Calculations on a (11-20) slab of rhombohedral PdAu2 in R-3m (7.1 Å film) with PET-MAD-S 1.6 (machine-learned potential) yield a surface energy of 1.3 J/m².
With PBEsol, we obtain for the (010) surface of Fe11Si in Cmmm (11.8 Å film) a mean distance to the nearest neighbour of 2.387 Å, a distance between the film's outermost nuclei of 9.854 Å and a shortest distance between two atoms of 2.336 Å.
With r2SCAN, we obtain for Al on the As site (site 2 of 2) in monoclinic Sc8As3Se4 in C2/m (1 in 6) a substitution energy of 3.3 eV.
Experiment gives MgSO4 (orthorhombic) a formation enthalpy of -1278.2 kJ/mol (298 K). With SevenNet-0+D3(BJ) (machine-learned potential), we obtain for tetragonal MgSO4 in I41/amd an energy of formation of -2.0 eV per atom.
Calculations on a neutral F vacancy defect in tetragonal LiF in I4/mmm (under -1.6% of biaxial strain in the (001) plane, 32-atom cell, F-rich) with PBEsol+D3 yield a defect formation energy of 7.4 eV.
With PET-OMAD-S+D3(BJ) (machine-learned potential), we obtain for Al2Se5 in C2/m a lowest optical phonon at the zone centre (negative if imaginary) of 50.36 cm⁻¹.
Calculations on a (0001) slab of hexagonal La3Co3Bi in P63/m (8.5 Å film) with SevenNet-l3i5 (machine-learned potential) yield a surface energy of 0.7 J/m².
Calculations on a (101)-oriented film of CaCoSb2 (about 8 Å thick (on the ordered crystal's own axes), with P for the outermost Sb) with r2SCAN yield a work function of 4.2 eV.
With PET-OMAD-S (machine-learned potential), we obtain for orthorhombic GeSi5 in Pmn21 an energy of formation of 0.0 eV per atom.
With MACE-MPA-0 (machine-learned potential), we obtain for orthorhombic Ge2Te2S in Cmc21 an energy of formation of -0.1 eV per atom.
Calculations on a (100) slab of tetragonal SrMg2Rh2 in P4/mbm (11.6 Å film) with LDA (remark: doubtful: it includes the strain energy of another functional's geometry) yield a surface energy of 1.5 J/m².
With r2SCAN, we obtain for orthorhombic Cd8SeTe7 in Pmm2 an onset of strong absorption (10 per μm) of 2.502 eV, a reflectance at 589 nm of 25.55 % and an extinction coefficient at 589 nm of 0.274.
With PBEsol, we obtain for orthorhombic Ba2LaRu6Sb6 in Fmmm (remark: doubtful: it relaxed to a cell whose proportions differ from the given one's by over 8%) an energy of formation of -0.4 eV per atom.
With SevenNet-l3i5 (machine-learned potential), we obtain for monoclinic Bi3GaO6 in P21/c an energy of formation of -1.3 eV per atom.
With rVV10, we obtain for Se on the S site in 1T-NbS2 in P-3m1 (12.5% Se) a density of states within about 0.4 eV of the Fermi level of 0.559 states/eV per atom.
Calculations on TiPt8 in I4/mmm with HSE06 yield a density of states within about 0.4 eV of the Fermi level of 0.663 states/eV per atom.
With PBEsol+DMFT, we obtain for monoclinic RuRhCrFeP4 in Pm a calculated band gap of 0.0 eV.
Calculations on neutral O at an interstitial site in cubic EuFe4Sb12 in Im-3 (34-atom cell) with HSE06 (remark: not the ground state) yield a net spin moment of the cell of 22.18 μB and a largest spin moment on one atom of 6.891 μB.
Calculations on S substituting for P (site 2 of 4) in InGa3P3As in Cm (1 in 12) with r2SCAN yield a calculated widest gap near the Fermi level of 1.329 eV and a calculated gap between filled and empty levels of 0.000 eV.
With r2SCAN, we obtain for a (100) slab of tetragonal ScRuPtSn in I-4m2 (6.4 Å film) a surface energy of 1.7 J/m².
With MS1, we obtain for a neutral Ta-on-La antisite (site 2 of 2) in KLa2TaO6 in R3 (30-atom cell) (remark: doubtful: the moment doesn't fit the electron count, so bands are partly filled on this k-mesh) a calculated widest gap near the Fermi level of 2.800 eV and a calculated gap between filled and empty levels of 0.000 eV.
Calculations on a (001) slab of monoclinic SrY2Ni4Ga2 in C2/m (7.8 Å film) with HSE06 (remark: doubtful: it includes the strain energy of another functional's geometry) yield a surface energy of 1.4 J/m².
Calculations on In3GaAl4SbAs7 in Pm with vdW-DF2 yield a calculated band gap of 0.0 eV.
Calculations on the (001) surface of CdHgTe2 in Pnma (18.0 Å film) with WC (remark: doubtful: it includes the strain energy of another functional's geometry) yield a surface energy of 0.0 J/m².